am-SiO<sub>2</sub> with a surface OH concentration of 4.1 per nm², C atom (in C7H18NSi, which has no bond to the surface; bonded to 2 H and 2 C; one of 2 alike) of reacted trimethyl(pyrrolidino)silane (turned into C7H18NSi (with H from the slab, with no bond to the surface)), θ = 0.69 nm⁻²
functional: PBEsol ΔSCF on r2SCAN+rVV10 geometries
remark: its lab check passed, but had no case like this; one small patch, and a learned potential made the glass; the surface is metastable, as it has a lower form; other products may be lower
core-level C 1s binding energy (from the vacuum level of the adsorbate-free surface, calibrated to one measured line): 290.58 eV